Relaxed structures from a DFT study of atomic Cl adsorbed on Si-terminated CoSi2(111) precovered with 3.4 acac per nm²

They can include metastable forms and reference structures, such as a clean host or a free molecule. Learned potentials proposed many of the starting structures, and made any amorphous part.

A slab (C25ClCo48H35O10Si96), relaxed in rev-vdW-DF2 with the first 72 atoms held:
215
Lattice="13.1029 0 0 -6.5515 11.3475 0 0 0 30" pbc="T T F"
Si 4.368 0 6
Si 10.919 0 6
Si 1.092 1.891 6
Si 7.643 1.891 6
Si -2.184 3.783 6
Si 4.368 3.783 6
Si 1.092 5.674 6
Si 7.643 5.674 6
Si -2.184 7.565 6
Si 4.368 7.565 6
Si -5.46 9.456 6
Si 1.092 9.456 6
Co 2.184 0 6.772
Co 8.735 0 6.772
Co -1.092 1.891 6.772
Co 5.46 1.891 6.772
Co 2.184 3.783 6.772
Co 8.735 3.783 6.772
Co -1.092 5.674 6.772
Co 5.459 5.674 6.772
Co -4.368 7.565 6.772
Co 2.184 7.565 6.772
Co -1.092 9.456 6.772
Co 5.459 9.456 6.772
Si 0 0 7.544
Si 6.551 0 7.544
Si 3.276 1.891 7.544
Si 9.827 1.891 7.544
Si 0 3.783 7.544
Si 6.551 3.783 7.544
Si -3.276 5.674 7.544
Si 3.276 5.674 7.544
Si 0 7.565 7.544
Si 6.551 7.565 7.544
Si -3.276 9.456 7.544
Si 3.276 9.456 7.544
Si 2.184 0 9.088
Si 8.735 0 9.088
Si -1.092 1.891 9.088
Si 5.46 1.891 9.088
Si 2.184 3.783 9.088
Si 8.735 3.783 9.088
Si -1.092 5.674 9.088
Si 5.459 5.674 9.088
Si -4.368 7.565 9.088
Si 2.184 7.565 9.088
Si -1.092 9.456 9.088
Si 5.459 9.456 9.088
Co 0 0 9.861
Co 6.551 0 9.861
Co 3.276 1.891 9.861
Co 9.827 1.891 9.861
Co 0 3.783 9.861
Co 6.551 3.783 9.861
Co -3.276 5.674 9.861
Co 3.276 5.674 9.861
Co 0 7.565 9.861
Co 6.551 7.565 9.861
Co -3.276 9.456 9.861
Co 3.276 9.456 9.861
Si 4.368 0 10.633
Si 10.919 0 10.633
Si 1.092 1.891 10.633
Si 7.643 1.891 10.633
Si -2.184 3.783 10.633
Si 4.368 3.783 10.633
Si 1.092 5.674 10.633
Si 7.643 5.674 10.633
Si -2.184 7.565 10.633
Si 4.368 7.565 10.633
Si -5.46 9.456 10.633
Si 1.092 9.456 10.633
Si 3.271 1.9 12.131
Si 9.809 1.882 12.14
Si -0.027 3.79 12.132
Si 6.52 3.78 12.141
Si 3.269 5.674 12.14
Si 9.816 5.678 12.129
Si -0.023 7.564 12.139
Si 6.52 7.562 12.139
Si 3.26 9.441 12.137
Si -3.278 9.458 12.132
Si -0.026 11.343 12.139
Si 6.525 11.342 12.131
Co 4.345 0.009 13.039
Co 1.056 1.898 12.981
Co 7.609 1.883 13.014
Co 10.882 3.791 13.008
Co 1.06 5.673 13.011
Co 7.611 5.676 13.004
Co -2.203 7.565 13.034
Co 1.064 9.448 13.028
Co 7.615 9.46 13.002
Co 4.34 11.328 13.015
Co 4.344 3.785 13.052
Co 4.344 7.56 13.052
Si 2.171 0.014 13.491
Si 11.994 1.89 13.504
Si 2.17 3.786 13.514
Si 8.708 3.783 13.511
Si 2.175 7.558 13.535
Si 8.723 7.566 13.495
Si 2.171 11.337 13.526
Si 5.458 1.902 13.576
Si -1.092 5.675 13.565
Si 5.46 5.675 13.577
Si 5.465 9.445 13.568
Si -1.095 9.464 13.561
Si 1.89 1.897 15.194
Si 8.444 1.862 15.23
Si -1.382 3.784 15.223
Si 8.448 5.68 15.222
Si -4.628 9.467 15.201
Si 5.195 11.329 15.234
Si 5.205 0.004 15.267
Si 5.194 3.791 15.314
Si 1.873 5.66 15.259
Si -1.331 7.564 15.257
Si 5.193 7.574 15.309
Si 1.91 9.434 15.269
Co 3.026 0.022 15.587
Co -0.279 1.897 15.591
Co 3.012 3.78 15.618
Co 9.55 3.758 15.6
Co 3.017 7.543 15.635
Co -3.503 7.577 15.565
Co 3.035 11.331 15.626
Co 6.293 1.898 15.71
Co -0.281 5.647 15.74
Co 6.295 5.689 15.698
Co -0.254 9.454 15.689
Co 6.324 9.465 15.713
Si 0.863 0.029 16.49
Si 10.646 1.891 16.459
Si -2.503 5.678 16.496
Si -2.519 9.484 16.518
Si 4.025 1.913 16.571
Si 0.848 3.722 16.57
Si 7.43 3.792 16.59
Si 4.011 5.637 16.578
Si 0.889 7.527 16.617
Si 7.512 7.618 16.572
Si 4.101 9.45 16.576
Si 0.902 11.314 16.572
H 5.455 0.398 17.798
H 6.006 6.227 17.752
H -1.284 7.837 17.805
O 0.985 0.741 18.065
O 9.907 5.519 18.094
O 1.04 3.618 18.293
O 7.314 3.919 18.323
O -2.923 9.559 18.308
O 1.147 11.223 18.337
O 3.737 1.946 18.371
O 3.772 5.663 18.365
O 1.047 7.47 18.418
O 7.791 7.686 18.355
Cl 3.875 9.483 18.744
C 5.861 6.531 18.812
C -1.108 8.226 18.808
C 5.591 0.652 18.85
H -0.855 4.971 18.957
C 10.148 4.914 19.227
C 4.588 6.25 19.233
C -2.138 9.07 19.233
C 6.877 0.334 19.263
C 0.676 0.746 19.322
C 4.524 1.433 19.292
C 6.977 7.201 19.274
C 0.176 7.991 19.261
C 1.05 3.227 19.529
C 7.795 4.024 19.537
H -5.432 10.052 19.641
H 5.945 10.416 19.6
C -1.579 5.001 19.786
C 9.113 4.303 19.929
C 0.733 1.952 20.026
C -6.184 10.789 19.964
H 1.116 5.264 20.196
H -1.434 5.973 20.291
H 6.226 2.855 20.371
H 2.611 4.361 20.369
H 2.949 6.891 20.423
H 8.233 1.377 20.531
H -1.378 4.19 20.497
C 1.518 4.284 20.48
H 1.706 8.78 20.511
C 7.537 0.523 20.591
C 6.767 3.778 20.593
H 6.023 4.592 20.558
C 4.003 6.628 20.555
C 0.718 8.309 20.616
C -2.449 9.471 20.641
C 4.117 1.71 20.702
C 7.404 7.392 20.694
H -3.467 9.877 20.689
H 8.501 7.347 20.755
H 1.601 10.989 20.814
H 3.132 1.249 20.88
H 3.996 2.79 20.875
H 9.336 4.066 20.973
H 4.542 7.484 20.981
H -1.759 10.261 20.979
H 0.633 1.884 21.11
H 7.082 8.375 21.073
H -6.215 10.865 21.06
H 0.85 7.379 21.196
H 0.049 8.964 21.183
H 4.064 5.789 21.271
H 6.972 6.62 21.344
H -2.355 8.62 21.331
H 6.827 0.697 21.409
H 4.832 1.305 21.427
H 1.28 4.048 21.527
H 7.202 3.728 21.6

A slab (C25ClCo48H35O10Si96), relaxed in rev-vdW-DF2 with the first 72 atoms held:
215
Lattice="13.1029 0 0 -6.5515 11.3475 0 0 0 30" pbc="T T F"
Si 4.368 0 6
Si 10.919 0 6
Si 1.092 1.891 6
Si 7.643 1.891 6
Si -2.184 3.783 6
Si 4.368 3.783 6
Si 1.092 5.674 6
Si 7.643 5.674 6
Si -2.184 7.565 6
Si 4.368 7.565 6
Si -5.46 9.456 6
Si 1.092 9.456 6
Co 2.184 0 6.772
Co 8.735 0 6.772
Co -1.092 1.891 6.772
Co 5.46 1.891 6.772
Co 2.184 3.783 6.772
Co 8.735 3.783 6.772
Co -1.092 5.674 6.772
Co 5.459 5.674 6.772
Co -4.368 7.565 6.772
Co 2.184 7.565 6.772
Co -1.092 9.456 6.772
Co 5.459 9.456 6.772
Si 0 0 7.544
Si 6.551 0 7.544
Si 3.276 1.891 7.544
Si 9.827 1.891 7.544
Si 0 3.783 7.544
Si 6.551 3.783 7.544
Si -3.276 5.674 7.544
Si 3.276 5.674 7.544
Si 0 7.565 7.544
Si 6.551 7.565 7.544
Si -3.276 9.456 7.544
Si 3.276 9.456 7.544
Si 2.184 0 9.088
Si 8.735 0 9.088
Si -1.092 1.891 9.088
Si 5.46 1.891 9.088
Si 2.184 3.783 9.088
Si 8.735 3.783 9.088
Si -1.092 5.674 9.088
Si 5.459 5.674 9.088
Si -4.368 7.565 9.088
Si 2.184 7.565 9.088
Si -1.092 9.456 9.088
Si 5.459 9.456 9.088
Co 0 0 9.861
Co 6.551 0 9.861
Co 3.276 1.891 9.861
Co 9.827 1.891 9.861
Co 0 3.783 9.861
Co 6.551 3.783 9.861
Co -3.276 5.674 9.861
Co 3.276 5.674 9.861
Co 0 7.565 9.861
Co 6.551 7.565 9.861
Co -3.276 9.456 9.861
Co 3.276 9.456 9.861
Si 4.368 0 10.633
Si 10.919 0 10.633
Si 1.092 1.891 10.633
Si 7.643 1.891 10.633
Si -2.184 3.783 10.633
Si 4.368 3.783 10.633
Si 1.092 5.674 10.633
Si 7.643 5.674 10.633
Si -2.184 7.565 10.633
Si 4.368 7.565 10.633
Si -5.46 9.456 10.633
Si 1.092 9.456 10.633
Si 0.01 0.004 12.146
Si 6.548 0.014 12.136
Si 3.281 1.894 12.14
Si 9.834 1.885 12.127
Si 0.016 3.779 12.125
Si 6.546 3.786 12.129
Si -3.275 5.694 12.125
Si 3.286 5.675 12.133
Si 0.007 7.581 12.13
Si 6.557 7.583 12.14
Si -3.282 9.472 12.141
Si 3.292 9.469 12.148
Co 4.367 0.017 13.045
Co 10.937 0.012 13.045
Co 1.107 1.905 13.048
Co 7.642 1.901 13.015
Co -2.166 3.795 12.983
Co 4.381 3.796 13.03
Co 1.11 5.694 12.994
Co 7.653 5.704 13.004
Co -2.175 7.599 13.006
Co 4.38 7.578 13.011
Co 1.107 9.481 12.996
Co -5.453 9.472 13.054
Si 8.738 0.007 13.548
Si -1.083 1.896 13.54
Si 2.188 3.788 13.538
Si 8.736 3.793 13.462
Si -1.089 5.682 13.468
Si 5.46 5.672 13.542
Si 2.187 7.567 13.528
Si -1.089 9.463 13.542
Si 5.455 1.888 13.564
Si 8.732 7.567 13.563
Si 5.468 9.444 13.586
Si -4.372 11.343 13.58
Si 10.472 3.054 15.186
Si 0.662 4.979 15.209
Si 7.222 4.968 15.241
Si -2.578 6.844 15.228
Si 3.968 6.857 15.246
Si 0.696 8.777 15.213
Si 0.683 1.175 15.293
Si 7.202 1.153 15.263
Si 3.948 3.071 15.264
Si 7.258 8.727 15.327
Si -2.589 10.614 15.282
Si 3.984 10.636 15.259
Co 8.272 3.039 15.494
Co -1.544 4.918 15.51
Co 1.75 6.862 15.649
Co 5.012 1.154 15.691
Co 11.589 1.187 15.662
Co 1.742 3.077 15.652
Co 5.034 4.941 15.662
Co 8.348 6.805 15.689
Co -1.48 8.707 15.665
Co 5.059 8.72 15.732
Co -4.781 10.609 15.709
Co 1.797 10.635 15.685
Si 9.397 1.21 16.509
Si 9.413 4.868 16.513
Si 2.805 4.983 16.543
Si -0.433 6.792 16.521
Si 2.866 8.745 16.498
Si 2.796 1.211 16.602
Si 6.183 3.021 16.558
Si -0.454 3.106 16.555
Si 6.153 6.804 16.596
Si -3.612 8.65 16.604
Si -0.357 10.579 16.593
Si 6.071 10.675 16.623
H 4.091 3.329 17.902
H -4.977 10.217 17.877
H -2.364 11.009 17.864
O 9.252 1.66 18.148
O -0.524 3.379 18.25
O 9.463 4.362 18.154
O -0.626 6.201 18.156
O 2.644 5.244 18.317
O 2.537 1.318 18.404
O 6.461 2.926 18.355
O -3.363 8.525 18.407
O -0.077 10.489 18.373
O 5.858 10.717 18.412
C 4.376 3.804 18.839
Cl 6.28 6.811 18.79
C 4.391 0.015 18.874
C -5.154 9.88 18.917
C 5.665 3.471 19.248
C 3.535 4.842 19.205
H 1.36 7.725 19.203
C 3.401 0.889 19.312
C -0.034 6.136 19.32
C -4.111 9.066 19.344
C 6.662 10.132 19.303
C -0.886 11.013 19.286
C 9.553 1.729 19.409
C 9.597 4.233 19.435
C -0.203 3.629 19.489
H 4.119 11.312 19.662
H 0.563 1.681 19.849
H -2.697 6.163 19.827
H -0.239 8.209 19.769
H 2.387 11.083 19.84
C 0.517 7.412 19.854
C 9.664 2.968 20.047
C 0.039 4.913 19.998
C 9.763 0.42 20.091
H 8.661 6.017 20.062
C 9.623 5.497 20.222
H 3.662 6.708 20.216
C -0.087 2.414 20.353
H 5.073 9.198 20.381
H -1.079 1.945 20.451
C 3.553 5.64 20.464
C 6.268 3.718 20.592
C 6.016 9.727 20.588
C -0.271 11.212 20.632
H 6.839 0.816 20.663
C 3.165 1.373 20.702
H 2.832 2.42 20.689
H 7.189 3.133 20.695
H 6.539 4.785 20.68
H -2.654 8.491 20.797
C -3.712 8.786 20.757
H 0.45 10.405 20.826
H 0.871 7.325 20.889
H 0.372 4.953 21.037
H 2.586 5.515 20.979
H 9.831 2.957 21.125
H 4.358 5.343 21.141
H 9.868 0.516 21.181
H 2.362 0.772 21.168
H -4.309 7.959 21.175
H 6.674 9.071 21.17
H 5.779 10.617 21.194
H 4.063 1.284 21.325
H 9.784 5.323 21.294
H 0.303 2.647 21.353
H 5.567 3.473 21.404
H -3.876 9.671 21.388
H -1.021 11.218 21.433

A slab (C25ClCo48H35O10Si96), relaxed in rev-vdW-DF2 with the first 72 atoms held:
215
Lattice="13.1029 0 0 -6.5515 11.3475 0 0 0 30" pbc="T T F"
Si 4.368 0 6
Si 10.919 0 6
Si 1.092 1.891 6
Si 7.643 1.891 6
Si -2.184 3.783 6
Si 4.368 3.783 6
Si 1.092 5.674 6
Si 7.643 5.674 6
Si -2.184 7.565 6
Si 4.368 7.565 6
Si -5.46 9.456 6
Si 1.092 9.456 6
Co 2.184 0 6.772
Co 8.735 0 6.772
Co -1.092 1.891 6.772
Co 5.46 1.891 6.772
Co 2.184 3.783 6.772
Co 8.735 3.783 6.772
Co -1.092 5.674 6.772
Co 5.459 5.674 6.772
Co -4.368 7.565 6.772
Co 2.184 7.565 6.772
Co -1.092 9.456 6.772
Co 5.459 9.456 6.772
Si 0 0 7.544
Si 6.551 0 7.544
Si 3.276 1.891 7.544
Si 9.827 1.891 7.544
Si 0 3.783 7.544
Si 6.551 3.783 7.544
Si -3.276 5.674 7.544
Si 3.276 5.674 7.544
Si 0 7.565 7.544
Si 6.551 7.565 7.544
Si -3.276 9.456 7.544
Si 3.276 9.456 7.544
Si 2.184 0 9.088
Si 8.735 0 9.088
Si -1.092 1.891 9.088
Si 5.46 1.891 9.088
Si 2.184 3.783 9.088
Si 8.735 3.783 9.088
Si -1.092 5.674 9.088
Si 5.459 5.674 9.088
Si -4.368 7.565 9.088
Si 2.184 7.565 9.088
Si -1.092 9.456 9.088
Si 5.459 9.456 9.088
Co 0 0 9.861
Co 6.551 0 9.861
Co 3.276 1.891 9.861
Co 9.827 1.891 9.861
Co 0 3.783 9.861
Co 6.551 3.783 9.861
Co -3.276 5.674 9.861
Co 3.276 5.674 9.861
Co 0 7.565 9.861
Co 6.551 7.565 9.861
Co -3.276 9.456 9.861
Co 3.276 9.456 9.861
Si 4.368 0 10.633
Si 10.919 0 10.633
Si 1.092 1.891 10.633
Si 7.643 1.891 10.633
Si -2.184 3.783 10.633
Si 4.368 3.783 10.633
Si 1.092 5.674 10.633
Si 7.643 5.674 10.633
Si -2.184 7.565 10.633
Si 4.368 7.565 10.633
Si -5.46 9.456 10.633
Si 1.092 9.456 10.633
Si 13.092 -0.001 12.13
Si 3.262 1.892 12.139
Si 9.807 1.885 12.135
Si -0.013 3.789 12.133
Si 6.526 3.772 12.134
Si 3.251 5.665 12.141
Si 9.816 5.68 12.128
Si -0.022 7.56 12.142
Si 6.533 7.567 12.129
Si 3.248 9.443 12.132
Si -3.286 9.462 12.14
Si -0.03 11.339 12.143
Co 4.34 0.006 13.05
Co 1.073 1.902 13.01
Co 7.607 1.882 13.01
Co 4.341 3.775 13.035
Co 10.892 3.791 13.006
Co 1.06 5.668 13.035
Co 7.619 5.675 12.999
Co -2.203 7.567 13.034
Co 4.332 7.561 13.011
Co 1.057 9.445 13.033
Co 7.616 9.463 13.021
Co 4.335 11.331 12.995
Si 2.17 0.012 13.542
Si 11.996 1.886 13.478
Si 8.715 3.778 13.502
Si 5.45 5.67 13.505
Si 2.177 7.56 13.548
Si 8.725 7.574 13.508
Si 5.454 9.446 13.529
Si 2.169 11.335 13.522
Si 5.458 1.895 13.58
Si 2.187 3.791 13.566
Si -1.098 5.679 13.562
Si -1.101 9.463 13.571
Si 1.912 1.924 15.244
Si 8.442 1.865 15.227
Si -1.356 3.77 15.221
Si 8.492 5.67 15.201
Si 5.193 7.548 15.23
Si 5.197 11.304 15.211
Si 5.181 0.005 15.288
Si 5.193 3.791 15.295
Si 1.898 5.692 15.277
Si -1.349 7.563 15.267
Si 1.905 9.434 15.272
Si -4.644 9.471 15.261
Co -0.267 1.858 15.536
Co 9.576 3.748 15.583
Co 6.333 5.67 15.557
Co -3.52 7.578 15.586
Co 3.037 11.329 15.614
Co 3.004 0.035 15.659
Co 6.291 1.899 15.717
Co 3.025 3.831 15.727
Co -0.273 5.653 15.726
Co 3.034 7.555 15.666
Co 6.303 9.427 15.653
Co -0.264 9.454 15.7
Si 10.656 1.874 16.426
Si 0.81 0.024 16.55
Si 0.824 3.742 16.526
Si -2.5 5.665 16.505
Si 7.401 7.522 16.524
Si 4.046 1.924 16.613
Si 7.437 3.824 16.552
Si 4.183 5.725 16.609
Si 0.878 7.537 16.615
Si -2.53 9.478 16.555
Si 4.122 9.451 16.561
Si 0.91 11.312 16.568
H 5.506 0.428 17.812
H -1.299 7.844 17.841
O 0.528 3.003 18.103
O -3.074 5.524 18.145
O 7.565 7.336 18.232
O 0.667 0.1 18.259
O 7.354 4.059 18.275
O 4.743 5.888 18.292
O 1.184 11.192 18.324
O 3.77 1.925 18.412
O 1.021 7.414 18.419
O -2.908 9.581 18.352
Cl 4.007 9.551 18.724
C -1.099 8.236 18.837
C 5.655 0.669 18.865
H -0.735 4.978 18.952
H 2.769 4.108 19.245
C 10.28 4.737 19.171
C 6.935 0.315 19.264
C 4.587 1.435 19.327
C 1.05 2.905 19.289
C 0.173 7.941 19.287
C -2.085 9.125 19.268
C 4.818 6.504 19.437
C 0.634 0.441 19.514
C 7.908 3.904 19.452
C 7.287 7.138 19.48
H 1.293 5.01 19.591
H 2.72 6.77 19.593
C 9.271 4.007 19.782
C 1.814 4.066 19.803
C -1.462 4.841 19.766
H -3.722 7.334 19.867
C 0.875 1.722 20.018
C 6.019 6.917 20.014
H 6.206 2.892 20.208
H -5.489 9.811 20.151
C 3.579 6.638 20.258
H 5.924 10.274 20.317
H -1.201 3.96 20.367
H -1.404 5.744 20.402
C 8.448 7.241 20.433
C 6.956 10.64 20.445
H 8.43 1.156 20.527
C 6.919 3.651 20.54
C 7.598 0.435 20.597
H 1.673 8.7 20.599
C 4.207 1.723 20.743
H 6.34 4.575 20.718
C 0.714 8.166 20.659
C -2.306 9.621 20.663
H -3.248 10.18 20.704
H 9.534 3.595 20.762
H 3.231 1.257 20.947
H 4.088 2.804 20.911
H 2.023 3.98 20.878
H 3.428 5.728 20.861
H 3.657 7.493 20.94
H 1.501 10.818 20.864
H -1.495 10.299 20.966
H 1.031 1.786 21.096
H 8.503 6.345 21.07
H 5.954 7.11 21.09
H 0.913 7.194 21.142
H 8.332 8.109 21.1
H 0.012 8.72 21.29
H 6.914 0.749 21.394
H -2.341 8.79 21.382
H 4.942 1.328 21.454
H 7.397 3.349 21.481
H -5.98 10.912 21.496

A slab (C25ClCo48H35O10Si96), relaxed in rev-vdW-DF2 with the first 72 atoms held:
215
Lattice="13.1029 0 0 -6.5515 11.3475 0 0 0 30" pbc="T T F"
Si 4.368 0 6
Si 10.919 0 6
Si 1.092 1.891 6
Si 7.643 1.891 6
Si -2.184 3.783 6
Si 4.368 3.783 6
Si 1.092 5.674 6
Si 7.643 5.674 6
Si -2.184 7.565 6
Si 4.368 7.565 6
Si -5.46 9.456 6
Si 1.092 9.456 6
Co 2.184 0 6.772
Co 8.735 0 6.772
Co -1.092 1.891 6.772
Co 5.46 1.891 6.772
Co 2.184 3.783 6.772
Co 8.735 3.783 6.772
Co -1.092 5.674 6.772
Co 5.459 5.674 6.772
Co -4.368 7.565 6.772
Co 2.184 7.565 6.772
Co -1.092 9.456 6.772
Co 5.459 9.456 6.772
Si 0 0 7.544
Si 6.551 0 7.544
Si 3.276 1.891 7.544
Si 9.827 1.891 7.544
Si 0 3.783 7.544
Si 6.551 3.783 7.544
Si -3.276 5.674 7.544
Si 3.276 5.674 7.544
Si 0 7.565 7.544
Si 6.551 7.565 7.544
Si -3.276 9.456 7.544
Si 3.276 9.456 7.544
Si 2.184 0 9.088
Si 8.735 0 9.088
Si -1.092 1.891 9.088
Si 5.46 1.891 9.088
Si 2.184 3.783 9.088
Si 8.735 3.783 9.088
Si -1.092 5.674 9.088
Si 5.459 5.674 9.088
Si -4.368 7.565 9.088
Si 2.184 7.565 9.088
Si -1.092 9.456 9.088
Si 5.459 9.456 9.088
Co 0 0 9.861
Co 6.551 0 9.861
Co 3.276 1.891 9.861
Co 9.827 1.891 9.861
Co 0 3.783 9.861
Co 6.551 3.783 9.861
Co -3.276 5.674 9.861
Co 3.276 5.674 9.861
Co 0 7.565 9.861
Co 6.551 7.565 9.861
Co -3.276 9.456 9.861
Co 3.276 9.456 9.861
Si 4.368 0 10.633
Si 10.919 0 10.633
Si 1.092 1.891 10.633
Si 7.643 1.891 10.633
Si -2.184 3.783 10.633
Si 4.368 3.783 10.633
Si 1.092 5.674 10.633
Si 7.643 5.674 10.633
Si -2.184 7.565 10.633
Si 4.368 7.565 10.633
Si -5.46 9.456 10.633
Si 1.092 9.456 10.633
Si 3.254 1.889 12.129
Si 0.001 3.791 12.121
Si 3.255 5.671 12.134
Si 6.54 7.524 12.15
Si -0.039 7.57 12.142
Si 3.248 9.442 12.135
Si -3.293 9.455 12.139
Si 6.517 11.329 12.129
Si 6.539 0.035 12.155
Si 9.789 1.905 12.152
Si 6.548 3.78 12.152
Si 9.8 5.666 12.155
Co -2.177 3.796 12.888
Co 4.336 0.015 13.026
Co 1.041 1.879 12.972
Co 4.322 3.779 13.019
Co 1.049 5.685 12.993
Co 4.339 7.545 13.026
Co -2.228 7.563 13.034
Co 7.604 9.439 13.005
Co 1.046 9.467 13.011
Co 4.309 11.327 13.001
Co 7.651 1.961 13.128
Co 7.651 5.606 13.112
Si 2.157 0.005 13.511
Si 8.704 0.013 13.544
Si 11.964 1.902 13.467
Si 2.144 3.779 13.501
Si 8.71 7.547 13.538
Si 2.164 7.57 13.522
Si 5.443 9.442 13.535
Si 5.453 1.898 13.567
Si -1.111 5.659 13.572
Si 5.455 5.666 13.558
Si -1.114 9.461 13.551
Si 8.901 3.79 13.78
Si 1.783 1.902 15.203
Si -1.627 3.782 15.234
Si 5.078 3.785 15.25
Si 1.795 5.681 15.232
Si -4.667 9.484 15.226
Si 5.141 11.302 15.226
Si -1.391 7.556 15.271
Si 5.153 7.572 15.287
Si 1.871 9.428 15.264
Si -1.417 11.337 15.272
Si 8.431 1.897 15.382
Si 8.453 5.661 15.39
Co -0.402 1.897 15.542
Co 2.956 0.044 15.633
Co 2.908 3.791 15.618
Co 2.985 7.541 15.632
Co -3.552 7.592 15.611
Co 2.984 11.318 15.624
Co 6.225 1.891 15.719
Co -0.37 5.631 15.743
Co 6.241 5.669 15.692
Co -0.295 9.449 15.666
Co 6.287 9.454 15.659
Co 9.472 3.782 16.299
Si 0.769 0.057 16.534
Si 0.713 3.738 16.502
Si 7.193 3.779 16.504
Si 10.65 1.784 16.611
Si 3.954 1.938 16.553
Si 3.947 5.631 16.566
Si 0.849 7.519 16.586
Si 7.43 7.636 16.564
Si 4.078 9.449 16.582
Si -2.569 9.498 16.557
Si 0.834 11.285 16.581
Si -2.514 5.781 16.747
H 5.947 6.22 17.725
H -1.072 8.178 17.811
H 5.284 0.322 17.853
O 0.745 3.023 18.081
O 0.7 0.312 18.227
O 10.469 1.879 18.266
O 3.778 2.157 18.326
C 9.82 3.209 18.328
O -2.85 9.623 18.342
O 3.758 5.573 18.374
O -2.633 6.195 18.414
O 1.112 7.491 18.353
O 7.693 7.69 18.351
O 1.027 11.108 18.363
H 7.821 2.329 18.549
C 5.543 0.743 18.824
C 5.869 6.382 18.812
C -0.893 8.515 18.83
Cl 4.074 9.481 18.755
C 8.494 3.021 19.073
C 4.672 1.746 19.212
H 7.985 3.993 19.19
C 0.361 8.114 19.247
C 6.793 0.306 19.265
C 10.642 3.989 19.295
C 4.627 6.02 19.267
C 6.959 7.103 19.267
C -1.967 9.281 19.263
C 0.904 3.034 19.358
C -2.331 5.319 19.414
C 0.782 0.542 19.497
H 1.944 4.856 19.533
H 0.202 4.979 19.748
H -5.136 9.921 19.943
C 1.077 4.362 20
C 0.901 1.819 20.059
H 8.704 2.62 20.082
H 10.964 3.378 20.15
H 5.295 3.447 20.337
H 6.255 10.237 20.254
C -5.835 10.666 20.35
C 4.691 2.532 20.481
H 1.905 8.916 20.465
H 8.426 0.167 20.625
C 7.351 0.385 20.649
H -1.051 6.614 20.609
C 1.012 8.279 20.577
H 3.665 2.847 20.722
C -1.93 5.965 20.708
C 4.129 6.217 20.661
H 3.623 7.194 20.713
C 7.415 7.252 20.682
H 8.437 7.646 20.699
C -2.311 9.706 20.651
H -2.659 10.751 20.653
H 3.408 5.442 20.945
H 1.351 7.294 20.934
H -3.136 9.082 21.032
H 7.197 1.383 21.081
H 0.978 1.87 21.145
H 1.194 4.299 21.091
H -2.754 6.603 21.071
H 7.392 6.281 21.199
H 6.76 7.946 21.233
H 5.109 1.965 21.322
H 0.339 8.708 21.326
H -1.467 9.594 21.341
H 0.296 11.012 21.313
H 4.959 6.221 21.379
H -5.616 10.871 21.406
H -1.735 5.199 21.47
